Simulation summary

Sr2Ag4In3Sn (P-4m2) by DFT-r2SCAN -> ΔH_f -0.3 eV atom⁻¹
orthorhombic Au2Ga3Sc3 (Cmcm) by DFT-r2SCAN -> ΔH_f -0.8 eV atom⁻¹
triclinic Cl8Ti2Tl (P-1) by r2SCAN+U+rVV10 -> ΔH_f -1.6 eV atom⁻¹
orthorhombic Mg5PtY (Cmcm) by DFT-r2SCAN -> ΔH_f -0.4 eV atom⁻¹
LiIn2AsSe2 (I-4m2) by r2SCAN+rVV10 -> ΔH_f -0.8 eV atom⁻¹
Ca2AuO2Cl (R-3m) by DFT-r2SCAN -> ΔH_f -2.4 eV atom⁻¹
Cs2CrCl5 (P4/mmm) by r2SCAN+U+rVV10 -> ΔH_f -1.9 eV atom⁻¹
orthorhombic CuGa (Pnma) by DFT-r2SCAN -> ΔH_f -0.1 eV atom⁻¹
triclinic Cu2O24P6TiV3 (P1) by r2SCAN+U -> ΔH_f -2.4 eV atom⁻¹
orthorhombic AlGaTi (Cmcm) by DFT-r2SCAN -> ΔH_f -0.4 eV atom⁻¹
tetragonal CuGe4La2Pd3 (P-4m2) by DFT-r2SCAN -> ΔH_f -0.8 eV atom⁻¹
orthorhombic HgLiO8Pu2 (Cmmm) by r2SCAN+U -> ΔH_f -2.0 eV atom⁻¹